amorphous SiO2 with 4.1 OH/nm², reaction O-H* + MoCl5 → O-MoCl4* + HCl at a full inhibitor layer of phenylphosphonic acid (bound by PhPO3H2 + OH* → PC6H6O3* + H2O; 3.4 per nm²), 1.45 nm² supercell by r2SCAN+rVV10 (remark: not checked against measurements; from a constrained structure, not a true saddle; one patch of a glass that a learned potential made; the slab has a lower form) => transition-state energy referenced to the reactants at infinite separation 3.56 eV, surface reaction barrier starting from the adsorbed state 4.19 eV, ΔE_TS, inhibited minus uninhibited surface, each at its best site 3.98 eV
MeOH adsorbed on Ge(100)-(2×1), with one Cl on each dimer atom, undissociated, 0.78 molecules/nm² by RPBE-D3//r2SCAN+rVV10 (remark: not checked against measurements) => ΔE_ads (negative means binding) -0.24 eV
C substitutional for Si at the C11b WSi2 (211) twin boundary, most stable site, solute coverage of 1 atom per 0.85 nm² by DFT (r2SCAN) => shortest C-W distance from the solute 2.18 angstrom, shortest C-Si distance from the solute 2.26 angstrom, net Bader charge of the C solute -1.34 e, Voronoi volume of the C solute 11.7 Å3
θ-tantalum nitride, DFT-r2SCAN optimised crystal structure by hybrid DFT (HSE06) (remark: its Fermi surface is small, so slight doping could change this greatly) => G/A (ballistic) across (0001) 0.0177 ×10¹⁵ S/m², G/A (ballistic) across (10-10) 0.0283 ×10¹⁵ S/m², G/A (ballistic) across (11-20) 0.0283 ×10¹⁵ S/m², G/A (ballistic) across (10-11) 0.0244 ×10¹⁵ S/m²